Simulation summary

orthorhombic Ni5Al6 intermetallic (Immm, #71) by r²SCAN → λ × mean-squared phonon energy from r2SCAN (SOC correction included, if any) 186 meV², electron-phonon-coupling-weighted log-average phonon energy 22.1 meV
rhombohedral Hf3ZrC2 (hafnium zirconium carbide) (R-3m, #166) by Eliashberg theory (on r²SCAN's linear response, with PBEsol's spin-orbit correction) → λ × mean-squared phonon energy from r2SCAN (SOC correction included, if any) 404 meV², electron-phonon-coupling-weighted log-average phonon energy 18.7 meV
rhombohedral AgSnSe2 (silver tin diselenide) (R-3m, #166) by Eliashberg theory (on r²SCAN's linear response, with PBEsol's spin-orbit correction) → λ × mean-squared phonon energy from r2SCAN (SOC correction included, if any) 73 meV², electron-phonon-coupling-weighted log-average phonon energy 10.2 meV
orthorhombic PtGe2 (platinum digermanide) (Pnnm, #58) by Eliashberg theory (on r²SCAN's linear response, with PBEsol's spin-orbit correction) → λ × mean-squared phonon energy from r2SCAN (SOC correction included, if any) 122 meV², Allen-Dynes logarithmic average frequency ω_ln (r2SCAN, any SOC correction included) 12.8 meV
MgPd2In3 (Cmcm) by r²SCAN → λ × mean-squared phonon energy from r2SCAN (SOC correction included, if any) 36 meV², Allen-Dynes logarithmic average frequency ω_ln (r2SCAN, any SOC correction included) 10.9 meV
cubic Ti2TcAl intermetallic (Fm-3m, #225) by r²SCAN → λ × mean-squared phonon energy from r2SCAN (SOC correction included, if any) 145 meV², Allen-Dynes logarithmic average frequency ω_ln (r2SCAN, any SOC correction included) 21.8 meV
monoclinic In4Se3Te2 (C2/m, #12) by Eliashberg theory (on r²SCAN's linear response, with PBEsol's spin-orbit correction) → λ × mean-squared phonon energy from r2SCAN (SOC correction included, if any) 73 meV², Allen-Dynes logarithmic average frequency ω_ln (r2SCAN, any SOC correction included) 9.5 meV
orthorhombic As3SSc4 (Cmmm, #65) by r²SCAN → λ × mean-squared phonon energy from r2SCAN (SOC correction included, if any) 134 meV², electron-phonon-coupling-weighted log-average phonon energy 25.0 meV
tetragonal YB4 (yttrium tetraboride) (P4/mbm, #127) by r²SCAN → λ × mean-squared phonon energy from r2SCAN (SOC correction included, if any) 801 meV², Allen-Dynes logarithmic average frequency ω_ln (r2SCAN, any SOC correction included) 38.3 meV
monoclinic P4S3Y8 (C2/m, #12) by r²SCAN → λ × mean-squared phonon energy from r2SCAN (SOC correction included, if any) 196 meV², Allen-Dynes logarithmic average frequency ω_ln (r2SCAN, any SOC correction included) 20.6 meV, clean-limit depairing current density 0.00 MA/cm²
Na2Pd6P (Fm-3m) by r²SCAN → λ × mean-squared phonon energy from r2SCAN (SOC correction included, if any) 67 meV², Allen-Dynes logarithmic average frequency ω_ln (r2SCAN, any SOC correction included) 11.9 meV
orthorhombic Ho4GaGe3 (holmium gallium germanide) (Pmm2, #25) by r²SCAN → λ × mean-squared phonon energy from r2SCAN (SOC correction included, if any) 84 meV², Allen-Dynes logarithmic average frequency ω_ln (r2SCAN, any SOC correction included) 14.1 meV
tetragonal CaIn intermetallic (I4/mmm, #139) by r²SCAN → λ × mean-squared phonon energy from r2SCAN (SOC correction included, if any) 56 meV², Allen-Dynes logarithmic average frequency ω_ln (r2SCAN, any SOC correction included) 10.4 meV
ZrTaOs (Imma) by Eliashberg theory (on r²SCAN's linear response, with PBEsol's spin-orbit correction) → λ × mean-squared phonon energy from r2SCAN (SOC correction included, if any) 132 meV², Allen-Dynes logarithmic average frequency ω_ln (r2SCAN, any SOC correction included) 15.8 meV
WC-type vanadium nitride by r²SCAN → λ × mean-squared phonon energy from r2SCAN (SOC correction included, if any) 160 meV², Allen-Dynes logarithmic average frequency ω_ln (r2SCAN, any SOC correction included) 38.5 meV
monoclinic NiPtSi2 (nickel platinum silicide) (P2_1/m, #11) by Eliashberg theory (on r²SCAN's linear response, with PBEsol's spin-orbit correction) → λ × mean-squared phonon energy from r2SCAN (SOC correction included, if any) 273 meV², Allen-Dynes logarithmic average frequency ω_ln (r2SCAN, any SOC correction included) 19.1 meV
monoclinic Ta2Nb2C3 (tantalum niobium carbide) (C2/m, #12) by Eliashberg theory (on r²SCAN's linear response, with PBEsol's spin-orbit correction) → λ × mean-squared phonon energy from r2SCAN (SOC correction included, if any) 722 meV², Allen-Dynes logarithmic average frequency ω_ln (r2SCAN, any SOC correction included) 26.5 meV
C40 tantalum disilicide by Eliashberg theory (on r²SCAN's linear response, with PBEsol's spin-orbit correction) → λ × mean-squared phonon energy from r2SCAN (SOC correction included, if any) 338 meV², Allen-Dynes logarithmic average frequency ω_ln (r2SCAN, any SOC correction included) 23.5 meV
hexagonal C2Hf3Si (P6_3/mmc, #194) by Eliashberg theory (on r²SCAN's linear response, with PBEsol's spin-orbit correction) → λ × mean-squared phonon energy from r2SCAN (SOC correction included, if any) 487 meV², electron-phonon-coupling-weighted log-average phonon energy 20.9 meV
Mn5Si3-type Si3Zr5 (P6_3/mcm, #193) by r²SCAN → λ × mean-squared phonon energy from r2SCAN (SOC correction included, if any) 137 meV², Allen-Dynes logarithmic average frequency ω_ln (r2SCAN, any SOC correction included) 20.1 meV
hexagonal vanadium diboride by r²SCAN → λ × mean-squared phonon energy from r2SCAN (SOC correction included, if any) 903 meV², Allen-Dynes logarithmic average frequency ω_ln (r2SCAN, any SOC correction included) 43.9 meV, clean-limit depairing current density 0.00 MA/cm²
δ′-dititanium nitride by r²SCAN → λ × mean-squared phonon energy from r2SCAN (SOC correction included, if any) 457 meV², electron-phonon-coupling-weighted log-average phonon energy 26.5 meV
Ni4Sb3Te5 (R3) by Eliashberg theory (on r²SCAN's linear response, with PBEsol's spin-orbit correction) → λ × mean-squared phonon energy from r2SCAN (SOC correction included, if any) 86 meV², Allen-Dynes logarithmic average frequency ω_ln (r2SCAN, any SOC correction included) 13.2 meV
hexagonal V4GaC3 (vanadium gallium carbide) (P6_3/mmc, #194) by r²SCAN → λ × mean-squared phonon energy from r2SCAN (SOC correction included, if any) 473 meV², Allen-Dynes logarithmic average frequency ω_ln (r2SCAN, any SOC correction included) 35.3 meV
orthorhombic ScO (scandium monoxide) (Pmmn, #59) by r²SCAN → λ × mean-squared phonon energy from r2SCAN (SOC correction included, if any) 330 meV², Allen-Dynes logarithmic average frequency ω_ln (r2SCAN, any SOC correction included) 33.1 meV
orthorhombic V3B4 (vanadium boride) (Immm, #71) by r²SCAN → λ × mean-squared phonon energy from r2SCAN (SOC correction included, if any) 724 meV², electron-phonon-coupling-weighted log-average phonon energy 43.1 meV
orthorhombic Sr3Ni2Cu4P6 (strontium nickel copper phosphide) (Immm, #71) by r²SCAN → λ × mean-squared phonon energy from r2SCAN (SOC correction included, if any) 186 meV², Allen-Dynes logarithmic average frequency ω_ln (r2SCAN, any SOC correction included) 17.5 meV
hexagonal Ba2RhCu intermetallic (P6_3/mmc, #194) by r²SCAN → λ × mean-squared phonon energy from r2SCAN (SOC correction included, if any) 11 meV², Allen-Dynes logarithmic average frequency ω_ln (r2SCAN, any SOC correction included) 8.3 meV
hexagonal YZrNi2P2 (yttrium zirconium nickel phosphide) (P6_3/mmc, #194) by r²SCAN → λ × mean-squared phonon energy from r2SCAN (SOC correction included, if any) 143 meV², Allen-Dynes logarithmic average frequency ω_ln (r2SCAN, any SOC correction included) 17.0 meV
B20 nickel monosilicide (P2_13, #198) by r²SCAN → λ × mean-squared phonon energy from r2SCAN (SOC correction included, if any) 128 meV², Allen-Dynes logarithmic average frequency ω_ln (r2SCAN, any SOC correction included) 17.0 meV
Ra3SbO (Pm-3m) by Eliashberg theory (on r²SCAN's linear response, with PBEsol's spin-orbit correction) → λ × mean-squared phonon energy from r2SCAN (SOC correction included, if any) 59 meV², Allen-Dynes logarithmic average frequency ω_ln (r2SCAN, any SOC correction included) 6.8 meV
orthorhombic Ti2GaGe3 (titanium gallium germanide) (Amm2, #38) by r²SCAN → λ × mean-squared phonon energy from r2SCAN (SOC correction included, if any) 131 meV², Allen-Dynes logarithmic average frequency ω_ln (r2SCAN, any SOC correction included) 20.8 meV, clean-limit depairing current density 0.00 MA/cm²